Ca4La6IrPd39Al10 (Pmmm, #47) by r²SCAN -> ΔE_f -0.80 eV per atom
Hf3Os2Pd2 (I4/mmm, #139) by r²SCAN -> ΔE_f -0.78 eV per atom
CeTh3Fe4Si4(0 0 1) surface (P4mm, #99) by r²SCAN -> γ_surf 0.56 J/m²
Li12Al13O26 (P1, #1) by r²SCAN -> shear modulus G 106 GPa, Young's modulus E 256 GPa
Sr4MnRh4Cu (P2/m, #10) by r²SCAN -> shear modulus G 17 GPa, Young's modulus E 42 GPa
Cd6ZnSb2Te4(1 0 -6) surface (C2/c, #15) by the study of adsorption in HSE06+D4 (starting from r²SCAN+rVV10's structures) -> HSE06+D4 adsorption energy of oxygen 1.28 eV, HSE06+D4 adsorption energy of sulfur -0.41 eV, ΔE_O* − ΔE_S* at the HSE06-D4 level 1.69 eV
RhPd2As6 (P21/c, #14) by r²SCAN -> ΔE_f -0.41 eV per atom
InAlS3(1 1 1) surface (Cc, #9) by r²SCAN (remark: may be polar) -> γ_surf 0.48 J/m²
Tl2Zn3Mo6O16 (R-3m) by r²SCAN -> net magnetization 0.00 μ_B/atom
Pt8Al(1 3 1) surface (Cmmm, #65) by r²SCAN -> WF 5.18 eV
ThHf2Se6 (P-31m, #162), element: Se by r²SCAN+rVV10 -> formation energy of a surface Se vacancy 4.22 eV
Tl3InTiGeO10 (P21/m, #11) by HSEsol -> ΔE_f -1.53 eV per atom
Cs6ScSb3 (P21/m) by r²SCAN+rVV10 -> shear modulus G 7 GPa, Young's modulus E 18 GPa
Gd16O25 (R3) by r²SCAN -> volume per atom 15.4 A^3/atom
NbO(AsO4) (P4/n, #85) by an optimally tuned hybrid (PBE-based, with a spin-orbit correction) -> calculated optimally tuned hybrid-functional separation between the lowest direct gap and the fundamental gap 0.22 eV
Al8C3N4 (R-3m, #166) by HSE -> calculated band-gap energy 0.00 eV